DFT results

hexagonal potassium hexafluoromanganate
functional: r2SCAN+U
remark: the magnetic order is undecided
magnetization M: 0.33 Bohr magnetons per atom

GeSe2 (P-3m1)
functional: optB86b-vdW
magnetization M: 0.00 Bohr magnetons per atom

CdZn2Sb3 (cadmium zinc antimonide) (Pnnm)
functional: r²SCAN
magnetization M: 0.00 Bohr magnetons per atom

TbScSe2 (terbium scandium selenide) (C2/m)
functional: r²SCAN
remark: 4f moments left out
magnetization M: 0.00 Bohr magnetons per atom

Pt2ThSe4 (platinum thorium selenide) (I41/a)
functional: r²SCAN
magnetization M: 0.00 Bohr magnetons per atom

Ir2FeSn intermetallic (I4/mmm)
functional: r²SCAN
magnetization M: 1.02 Bohr magnetons per atom

Ta3W4B2 (tantalum tungsten boride) (Cmmm)
functional: r²SCAN
magnetization M: 0.00 Bohr magnetons per atom

BaO6ScSrTa (I-4)
functional: r²SCAN
magnetization M: 0.00 Bohr magnetons per atom

Al2CN2W (R3m)
functional: r²SCAN
magnetization M: 0.00 Bohr magnetons per atom

Bi4Nb2O11SrTe (Pmc21)
functional: r²SCAN
magnetization M: 0.00 Bohr magnetons per atom

SiO2 (P6222)
functional: r²SCAN
magnetization M: 0.00 Bohr magnetons per atom

GeSbSe (Pnna)
functional: r2SCAN+rVV10
magnetization M: 0.00 Bohr magnetons per atom

Bi2NaO6Sb (Pa-3)
functional: r2SCAN+U
magnetization M: 0.00 Bohr magnetons per atom

NaC6 (sodium carbide) (P6/mmm)
functional: r²SCAN
magnetization M: 0.00 Bohr magnetons per atom

ordered RbBr0.5Cl2.5 (P21/m)
functional: r2SCAN+rVV10
magnetization M: 0.00 Bohr magnetons per atom

HfTiO4 (I41/amd)
functional: r²SCAN
magnetization M: 0.00 Bohr magnetons per atom

Bi2Co3O9 (bismuth cobalt oxide) (I23)
functional: r²SCAN
magnetization M: 0.21 Bohr magnetons per atom

GaAsSe (P-3m1)
functional: r2SCAN+rVV10
magnetization M: 0.00 Bohr magnetons per atom

Ga2Al4O9 (gallium aluminum oxide) (P-3c1)
functional: r²SCAN
magnetization M: 0.00 Bohr magnetons per atom

AgAu4I4Cl (I212121)
functional: r²SCAN
magnetization M: 0.00 Bohr magnetons per atom

Ta3B (tantalum boride) (R-3c)
functional: r²SCAN
magnetization M: 0.00 Bohr magnetons per atom

Ir2Te5 (iridium telluride) (Pbcn)
functional: r2SCAN+rVV10
magnetization M: 0.00 Bohr magnetons per atom

Ni2Ga3Ge (nickel gallium germanide) (Pnma)
functional: r²SCAN
magnetization M: 0.00 Bohr magnetons per atom

Ga2PSe (P3m1)
functional: r2SCAN+rVV10
magnetization M: 0.00 Bohr magnetons per atom